Computed values

Calculations on Mg2La3Pt2AuIn (Amm2, No. 38) with PBEsol yield a D(E) averaged from about 0.4 eV below to about 0.4 eV above EF of 0.689 states/eV per atom.
Calculations on Hf on a lattice site in fcc iridium (Fm-3m, No. 225) (1-in-27 replacement) with r2SCAN yield a D(E) averaged from about 0.4 eV below to about 0.4 eV above EF of 0.856 states/eV per atom.
Calculations on GaSi3Sn4Bi4 (Cm, No. 8) with HSE06 yield a D(E) averaged from about 0.4 eV below to about 0.4 eV above EF of 0.392 states/eV per atom.
Calculations on CaCdGe (P4/nmm, No. 129) with PBEsol yield a D(E) averaged from about 0.4 eV below to about 0.4 eV above EF of 0.270 states/eV per atom.
Calculations on Sn on the Ge site (10-fold site) in LaGe5 (Immm, No. 71) (1-in-20 replacement) with LDA yield a D(E) averaged from about 0.4 eV below to about 0.4 eV above EF of 0.405 states/eV per atom.
Calculations on neutral Ti on the Ta site (site 2 of 3) in Ta2TiC3 (Pmmm, No. 47) (supercell size: 48 atoms) with WC yield a D(E) averaged from about 0.4 eV below to about 0.4 eV above EF of 0.309 states/eV per atom.
Calculations on Ru substituting for Fe (site 1 of 5) in Mn2Fe9Co (P-6m2) (3.7% Ru) with PBEsol (remark: not the ground state) yield a D(E) averaged from about 0.4 eV below to about 0.4 eV above EF of 1.288 states/eV per atom, a spin polarisation in the vicinity of the Fermi level of 3.70 %, a total magnetization of the cell of 4.362 μB and a maximum site-projected spin moment of 0.958 μB.
With r2SCAN, we obtain for LaCuGa3 (Fmm2, No. 42) a D(E) averaged from about 0.4 eV below to about 0.4 eV above EF of 0.309 states/eV per atom, a Voigt–Reuss–Hill shear modulus of 50.65 GPa, a Hill Young's modulus EH of 127.0 GPa, a ν_VRH of 0.254, a longitudinal sound velocity vl (polycrystalline) of 4.629 km/s and an aggregate shear-wave velocity VS of 2.657 km/s.
With HSE06, we obtain for Zn on the Ga site (site 2 of 3) in Ca2PtPd3Ga4 (C222, No. 21) (1-in-12 replacement) a D(E) averaged from about 0.4 eV below to about 0.4 eV above EF of 0.369 states/eV per atom.
With PBEsol, we obtain for Zr3Nb2N5 (C2/m, No. 12) a D(E) averaged from about 0.4 eV below to about 0.4 eV above EF of 0.343 states/eV per atom.
Calculations on a neutral vacant S site (site 2 of 3) in NbW3S3Se5 (Pm, No. 6) (supercell size: 24 atoms) with HSE06 (remark: doubtful: the k-mesh, or the interpolation on it, may be too coarse) yield a D(E) averaged from about 0.4 eV below to about 0.4 eV above EF of 0.204 states/eV per atom.
With r2SCAN+SOC, we obtain for Y6Si2SbTe3 (P-1, No. 2) a D(E) averaged from about 0.4 eV below to about 0.4 eV above EF of 0.233 states/eV per atom.
With rev-vdW-DF2, we obtain for a neutral Cu-on-Al antisite (next to 2 Al, 4 Cu, 3 Nb and 3 Ta) in TaNbCu2Al2 (Amm2) (36-atom cell) a D(E) averaged from about 0.4 eV below to about 0.4 eV above EF of 0.767 states/eV per atom.
With rev-vdW-DF2, we obtain for NbSn2S4Se2 (C2/m, No. 12) a D(E) averaged from about 0.4 eV below to about 0.4 eV above EF of 0.316 states/eV per atom.
With r2SCAN, we obtain for neutral Ru on the La site in SrLaRu2Ge2 (P4mm, No. 99) (supercell size: 24 atoms) a D(E) averaged from about 0.4 eV below to about 0.4 eV above EF of 0.703 states/eV per atom.
With HISS, we obtain for Sc4PdCu2Ga (R-3m) a D(E) averaged from about 0.4 eV below to about 0.4 eV above EF of 0.491 states/eV per atom.
With LDA+SOC, we obtain for AuIn2 (Fm-3m, No. 225) (remark: doubtful) a D(E) averaged from about 0.4 eV below to about 0.4 eV above EF of 0.317 states/eV per atom.
Calculations on Mo2P3 (P-6m2, No. 187) with r2SCAN yield a D(E) averaged from about 0.4 eV below to about 0.4 eV above EF of 0.201 states/eV per atom.
With rVV10, we obtain for neutral vanadium on the Mo site (next to 6 Te) in ordered MoVS2.5Te1.5 (P3m1, No. 156) (supercell size: 36 atoms) a D(E) averaged from about 0.4 eV below to about 0.4 eV above EF of 0.490 states/eV per atom, a spin polarisation in the vicinity of the Fermi level of -20.60 %, a total magnetization of the cell of 5.412 μB and a maximum site-projected spin moment of 0.732 μB.
Calculations on TiSnSe4 (P2/c, No. 13) with rVV10 yield a D(E) averaged from about 0.4 eV below to about 0.4 eV above EF of 0.373 states/eV per atom, a Voigt–Reuss–Hill shear modulus of 15.95 GPa, a Hill Young's modulus EH of 41.63 GPa and a ν_VRH of 0.305.
With HSE06, we obtain for Ni on the Au site in AuSb2S2 (P-1, No. 2) (1-in-6 replacement) a D(E) averaged from about 0.4 eV below to about 0.4 eV above EF of 0.181 states/eV per atom.
Calculations on TaMo3S4Se4 (P1) with rVV10 yield a D(E) averaged from about 0.4 eV below to about 0.4 eV above EF of 0.324 states/eV per atom.
Calculations on Ni on the Pd site (4-fold site) in Pd3Te4 (I41/amd, No. 141) (1-in-12 replacement) with AM05 yield a D(E) averaged from about 0.4 eV below to about 0.4 eV above EF of 0.584 states/eV per atom.
Calculations on La7Pt2Te2 (Imm2, No. 44) with r2SCAN+SOC yield a D(E) averaged from about 0.4 eV below to about 0.4 eV above EF of 1.012 states/eV per atom.